Calculations on He at an interstitial site (Heᵢ) in TiAlN₂ [I4₁/amd] (at 1 bar He, assuming no compound formation) with RPBE on rescaled r²SCAN geometries (remark: not checked against measurements) yield a log₁₀ ceq (dissolved He atoms per host atom, T = 100 °C) of -77.6, a log₁₀ ceq (dissolved He atoms per host atom, T = 400 °C) of -45.9 and a log₁₀ ceq (dissolved He atoms per host atom, T = 800 °C) of -31.2.
Calculations on He at an interstitial site (Heᵢ) in VSi₂ [P6₂22] (at 1 bar He, assuming no compound formation) with PBEsol on rescaled r²SCAN geometries (remark: not checked against measurements) yield a log₁₀ ceq (dissolved He atoms per host atom, T = 100 °C) of -73.7, a log₁₀ ceq (dissolved He atoms per host atom, T = 400 °C) of -43.6 and a log₁₀ ceq (dissolved He atoms per host atom, T = 800 °C) of -29.7.